| formula | space group | system | method | remark | surface energy per unit area [J m-2] |
|---|---|---|---|---|---|
| AcTlSe2 (11-20) | R-3m | d_slab = 13.5 Å | PBEsol | - | 0.60 |
| NbCu2 (101) | I4/mmm | d_slab = 10.5 Å | HSE12s | doubtful: it includes the strain energy of another functional's geometry | 1.95 |
| Rh8Al (110) | I4/mmm | d_slab = 22.7 Å | PET-OMAD-S (machine-learned potential) | - | 2.47 |
| RbLi2SbBr6 (11-20) | R-3 | d_slab = 10.3 Å | r2SCAN | doubtful: it includes the strain energy of another functional's geometry | 0.16 |
| ZrInSb2 | Amm2 | (010) surface, 7.9 Å film | AM05 | doubtful: it includes the strain energy of another functional's geometry | 0.88 |
| RhCo4Pt3 (010) | C2/m | d_slab = 6.6 Å | PBEsol | - | 2.53 |
| AgCu4Al2 | I4/mmm | (100) surface, 7.5 Å film | HSE06 | doubtful: it includes the strain energy of another functional's geometry | 1.47 |
| Ru3CuAl2 (10-10) | P-3m1 | d_slab = 10.9 Å | PET-OMat-S (machine-learned potential) | - | 2.20 |
| Ti5NbRu6 (001) | Immm | d_slab = 6.5 Å | r2SCAN | - | 2.74 |
| AgCu5 (010) | Cmmm | d_slab = 10.9 Å | HISS | doubtful: it includes the strain energy of another functional's geometry | 1.41 |
| HfZrCuSi4 (001) | Cmcm | d_slab = 5.5 Å | HSE06 | doubtful: it includes the strain energy of another functional's geometry | 1.98 |
| ordered Hf0.5Ti0.5Pd2Al (11-20) | P-6m2 | d_slab = 6.3 Å | HSE06 | doubtful: it includes the strain energy of another functional's geometry | 1.89 |
| Ba2Ca3Ag2 (110) | C2/m | d_slab = 12.6 Å | r2SCAN+SOC | doubtful: it includes the strain energy of another functional's geometry | 0.52 |
| CuSn2 | Fm-3m | (110) surface, 11.3 Å film | HSE06 | doubtful: it includes the strain energy of another functional's geometry | 0.53 |
| ZrV4Ru5 | P4/mmm | (110) surface, 4.2 Å film | r2SCAN | - | 2.43 |
| Na2TlAs (010) | P21/m | d_slab = 6.8 Å | PET-OMat-S (machine-learned potential) | - | 0.33 |